Within r2SCAN+rVV10, the etch step (*Ge)Ge(OH)3 + HCl(g) → *GeH + GeCl(OH)3(g) (HCl breaking the last Ge-Ge back bond) on (111) surface of germanium with every outermost atom terminated by a single hydrogen atom (cell area 1.25 nm²) is found to have a length of the new Ge-H bond in the product of 1.54 Å.

Hf_i diffusion in wurtzite BeO (path: the lowest for long-range travel within one plane, charge +2) was studied in DFT-PBEsol (remark: not checked against measurements), where its migration barrier equals 2.09 eV.

the formation of W(CH2)(CH3)5 and CH4 from W(CH3)6 and CH3 via gas-phase abstraction was studied in ωB97X-D3(BJ), where its activation entropy at 298 K and 1 bar (from separated reactants, doublet path) equals -130.7 J/(mol K) and its zero-point contribution to the activation enthalpy (from separated reactants, doublet path) equals -1.9 kJ/mol.

Within r2SCAN+rVV10//rev-vdW-DF2, the reaction BH3* → BH2* + H* on Ir(111) precovered with 3.1 acac per nm² (1.61 nm² cell, acac: acetylacetonate) (remark: the same calculation in rev-vdW-DF2 missed its lab check on clean surfaces' barriers; the layer rearranges into a lower form than its reference; an adsorbed state may be short-lived; the layer has a lower arrangement that the search missed; the search may have missed a lower arrangement of the layer; no saddle was found on the path; further bonds break past the saddle; the top lies below the separated reactants or products) is found to have an energy of the proposed path's top above the separately adsorbed products of -0.16 eV.

Within HISS, an interfacial Ge dangling bond (Si₂Ge back-bonds) at SiO2 on unstrained Si0.5Ge0.5(001) (0.5 Å into the Si0.5Ge0.5 from interface 2, total charge 0, reaction: Ge-H + H2O → Ge-OH + H2) (remark: one path at one site in one model; not checked against measurements) is found to have a forward barrier of 2.44 eV.

Within rev-vdW-DF2, the reaction H2* + F* → HF* + H* on Si-terminated ZrSi2(021) (axes c < a < b) is found to have a H-H distance in the transition state (breaking bond) of 0.86 Å, a H-F distance in the transition state (forming bond) of 1.42 Å, a magnitude of the transition state's imaginary frequency (rigid slab) of 371 cm-1, a net Bader charge on the adsorbate in the transition state of -0.74 e and a zero-point correction to the forward barrier of -0.04 eV.

an added Ni atom in a-Si2N2O (in the 0 charge state, mean over the most stable site of each cell) was studied in DFT (r2SCAN) (remark: not checked against measurements; a learned potential made the glass), where its solution energy (against bulk Ni) equals 1.37 eV and its solution energy (against a free Ni atom) equals -3.22 eV.

SiH2I adsorbed on Si-terminated PtSi(011) (axes b < a < c) with 6.3 I per nm² adsorbed beforehand (supercell area of 1.58 nm²) was studied in rev-vdW-DF2 (remark: the surface itself rearranges), where its net Bader charge on the adsorbate equals 0.09 e, its work function change on adsorption equals 0.06 eV and its highest harmonic wavenumber of the adsorbate equals 2206 cm-1.

Within hybrid DFT (HSE06), a C atom (bonded to 1 C at 1.52 Å and 3 Si at 1.95 Å; 1.5 Å from the defect's centre; 1.3 Å into the 4H-SiC from the interface at the Si face (0001) of 4H-SiC) at a regular C-C bond with added NH (charge +1; spin moment 1 μB; 0.1 Å into the 4H-SiC from the interface at the Si face (0001) of 4H-SiC) in a stack of SiO2 on the polar faces of 4H-SiC (model 4) (remark: one small model of the interface; a bond of the stack has broken; the named bond stays whole, and another breaks) is found to have an intrinsic-atomic-orbital (IAO) charge of C (ground state) of -0.79 e.

the gas-phase dissociative ionization e⁻ + Sn(NMe2) → Sn + NMe2⁺ (rearranged) + 2 e⁻ was studied in ωB97M-V//ωB97X-D3(BJ) (remark: not checked against measurements; an atom's spin-orbit lowering may be too small), where its thermochemical threshold energy at 0 K equals 8.23 eV.

The reaction H2O(g) → OH* + H* (dissociative adsorption) at the two atoms of one dimer (bare As and bare As) on clean InAs(001)-β2(2×4) (the dimer is a top one, 2.96 nm² cell) was studied in HSE06-D3(BJ)//r2SCAN+rVV10 (remark: r2SCAN+rVV10 missed its lab check on barriers; a higher saddle may lie on the way), where its transition-state energy (relative to the separated reactants) equals 2.08 eV and its reverse barrier equals 0.72 eV.

One CO molecule in a-SiOCN containing 11 at.% H (Si40O40N18C10H14 cell) (at one cell's bottleneck, in a ring of 8 Si, 2 C, 1 N and 5 O atoms, centred 1.94 Å from the nearest atom of the undisturbed glass, closest contact C to H 2.32 Å) was studied in r2SCAN on r2SCAN+rVV10 geometries (remark: not checked against measurements; the glass is a bond-switching model; for the intact gas, which may also react with the glass), where its barrier to permeation (highest point of the easiest path through the glass, relative to the free gas) equals 1.26 eV and its barrier to diffusion (highest point of the easiest path through the glass, relative to the lowest site) equals 1.41 eV.

The reaction O-H* + O-In(NMe2)2* → (O)2In(NMe2)* + HNMe2 (later ligand exchange; following O-H* + In(NMe2)3 → O-In(NMe2)2* + HNMe2; the grafted In is bonded to two O of the surface) on hydroxylated bixbyite In2O3(111) surface with a bridging OH density of 3.4 nm⁻² (1.78 nm² supercell) was studied in HSE06-D3(BJ)//r2SCAN+rVV10 (remark: not checked against measurements; other bonds change too), where its reaction energy (to the separated products) equals 2.30 eV and its desorption energy of the gaseous product equals 2.24 eV.

Within ωB97M-V/SMD//B3LYP-D4, the aqueous cleavage of the Si-O bond of SiF3-OZr(OH)3 (a cluster model of a silicate of Zr) by HF2⁻ (3 further explicit waters, etchant at 1 mol/L, associative path) (remark: this method missed its lab check; includes the metal's uptake of water; the metal may hold too few waters; forms with a further bridge, which can be much lower, were left out) is found to have a Gibbs energy of the third intermediate relative to the separated reactants (adduct, 25 °C) of -91.7 kJ/mol, a Gibbs energy of the fourth transition state relative to the separated reactants (Si-O breaks, 25 °C) of -36.0 kJ/mol and a Gibbs energy of the product complex relative to the separated reactants (25 °C) of -47.4 kJ/mol.

A surface Si atom (bonded to 4 Ni, and to Cl and Nb of the adsorbate; 0.1 Å above the adsorbate-free surface's top heavy atom; one of 2 alike) beside reacted NbCl5 (split into Cl3Nb (on Ni and Si), Cl (on Si) and Cl (on Ni and Si)) on bare NiSi (010) substrate (Pnma axes, b < a, c) (surface coverage 0.89 nm⁻²) was studied in r2SCAN ΔSCF on r2SCAN+rVV10 geometries (remark: its lab check passed, but had no case like this; the thin slab distorts; the surface is metastable, as it has a lower form; other products may be lower), where its core-level Si 2p3/2 binding energy (from the Fermi level, calibrated to one measured line) equals 99.98 eV, its core-level Si 2p3/2 binding-energy shift (relative to the substrate's own line) equals 0.41 eV, its initial-state part of the Si 2p3/2 shift (relative to the substrate's own line) equals 0.32 eV and its final-state (screening) part of the Si 2p3/2 shift (relative to the substrate's own line) equals 0.09 eV.

An O atom (bonded to 2 Ga and 1 Zn; 2.75 Å from the defect) at interstitial H (charge -1; as a hydroxyl; nearest metals Ga at 2.5 Å, Zn at 2.6 Å, Zn at 2.7 Å, Ga at 2.7 Å and Ga at 3.6 Å) in amorphous GaZnO_x (Ga/Zn = 1/1) was studied in HSE06 on r2SCAN geometries (remark: such values missed their lab check; a learned potential made the glass; metals trap two of the electrons; includes a lasting rearrangement of the glass), where its quadrupole coupling C_Q of ¹⁷O equals 5.05 MHz.

A Ga atom (bonded to 5 O; 2.42 Å from the defect) at interstitial H (charge -1; as a hydroxyl; nearest metals Ga at 2.4 Å, Ga at 2.6 Å, Ga at 2.7 Å, Zn at 3.0 Å and Ga at 3.2 Å) in amorphous GaZnO_x (Ga/Zn = 5/1) was studied in LAK on r2SCAN geometries (remark: such values missed their lab check; a learned potential made the glass; metals trap two of the electrons), where its quadrupole coupling C_Q of ⁷¹Ga equals -21.4 MHz.

One impact of a neutral 50 eV Ar atom on chlorinated monoclinic HfO2(-111) with 2.3 terminal Cl per nm² and 6.9 bridging Cl per nm² (incident along the normal, aimed at a point 0.1 Å from the highest Hf atom, on a line that passes 0.10 Å from Hf at the top and 1.27 Å from O 1.5 Å below the top, slab at 0 K, depths below the host's highest atom, negative above it) was studied in r2SCAN molecular dynamics (remark: one trajectory, not a mean), where its kinetic energy of the slab (at 109.3 fs) equals 11.24 eV and its kinetic energy of the slab (at 442.9 fs) equals 8.43 eV.

Within DFT (LDA), a bilayer of α-In2Se3-type Ga2Te3 (fourfold side down) on α-In2Se3-type Ga2Te3 (fourfold side up) sliding from AcBbA BaAcB to AcBbA CbBaC stacking (sites lettered from the bottom, anions in capitals) (remark: not checked against measurements; rough, as the gap is nearly or fully closed; a layer's own planes slip at some shifts, so it may keep its form only by symmetry; the LDA lacks long-range dispersion) is found to have an interlayer binding energy (in AcBbA CbBaC stacking) of 11.20 meV/Å².

Within BEEF-vdW on rev-vdW-DF2 geometries, an ordered monolayer of the alkyne C6H10 (C-H* + R-C≡CH → C-CH=CHR*, R = butyl) on diamond(111), with one H on each top C atom (remark: not checked against measurements; a small difference, which magnifies errors) is found to have a reaction energy per added molecule (on going from 3.65 to 4.56 per nm², negative if favourable) of -1.3 eV and a reaction energy per added molecule (on going from 4.56 to 5.21 per nm², negative if favourable) of -0.7 eV.

The etch step (*N)SiF3 + HF(g) → *NH + SiF4(g) (HF breaking the last Si-N back bond; once the site has reacted with 2 HF) on Si3N4 (amorphous, surface NH2: 4.3 nm⁻², surface NH: 4.3 nm⁻²) (Si center with bond distances of 1.57, 1.58 and 1.59 Å to F and 1.68 Å to N before reaction, 1.68 Å bond cleaved, 1.16 nm² simulation cell) was studied in transition-state theory on r2SCAN+rVV10 (remark: this method missed its lab check on barriers; a higher saddle may lie on the way; its edge-sharing tetrahedra may be unusually reactive; one patch of a glass that a learned potential made; one site of one small amorphous model; the reference surface relaxed to a lower form; the surface is metastable, as it has a lower form), where its log10 of the rate of crossing the barrier in s⁻¹ (from the gas at 1 Torr, per free site, 250 °C) equals -5.9, its log10 of the rate of crossing the barrier in s⁻¹ (from the gas at 1 Torr, per free site, 600 °C) equals -2.5, its log10 of the rate constant of crossing the barrier in s⁻¹ (from the adsorbed state, 25 °C) equals -16.1, its log10 of the rate constant of crossing the barrier in s⁻¹ (from the adsorbed state, 250 °C) equals -3.9 and its log10 of the rate constant of crossing the barrier in s⁻¹ (from the adsorbed state, 600 °C) equals 2.6.

A C atom (in C2H6In; bonded to 3 H and In; one of 2 alike) of the adsorbed product of the step N-H* + InMe3 → N-InMe2* + CH4 on (NH2 + H)/Si(100)-(2×1) (one pair per dimer, all NH2 on one side of the row) (surface coverage 0.85 nm⁻²) was studied in HSE06 ΔSCF on r2SCAN+rVV10 geometries (remark: its lab check passed, but had no case like this; the product may have lower forms), where its core-level C 1s binding energy (from the vacuum level of the adsorbate-free surface, calibrated to one measured line) equals 287.99 eV.

An In atom (bonded to 5 O; to 6 O without the defect; 2.42 Å from the defect) at an O vacancy holding two H (charge +2; as one H on metal and a hydroxyl; the missing O was bonded to 4 In; nearest metals In at 1.9 Å, In at 2.4 Å, In at 2.5 Å, In at 2.9 Å and Zn at 3.5 Å) in amorphous In-Zn oxide (In:Zn = 2:1) was studied in DFT (r2SCAN) (remark: not checked against measurements; a learned potential made the glass; without the cell's charged background, about 0.2 eV higher per unit of positive charge; with the core hole its sign may differ), where its initial-state In 1s binding-energy shift (relative to its element's mean in the defect-free film) equals 0.32 eV and its initial-state In 1s binding-energy shift (relative to the same atom without the defect) equals 0.48 eV.

Within harmonic transition-state theory on r2SCAN+rVV10//rev-vdW-DF2, the reaction Ni(CH2CHCH2)(Cp)* → Ni(CH2CHCH)(Cp)* + H* on Ni-terminated δ-Ni2Si(100) (axes b < a < c) precovered with 5.7 CH3 per nm² (1.05 nm² cell) (remark: the same calculation in rev-vdW-DF2 missed its lab check on clean surfaces' barriers; the layer rearranges into a higher form than its reference, and a lower one may exist; may be too fast, as any rise to the separated fragments isn't counted) is found to have a log10 of the forward rate constant in s⁻¹ (200 °C) of 3.1, a log10 of the forward rate constant in s⁻¹ (300 °C) of 4.7, a log10 of the forward rate constant in s⁻¹ (400 °C) of 5.9 and a log10 of the reaction probability per collision from the gas (300 °C, if the layer doesn't block it) of -6.3.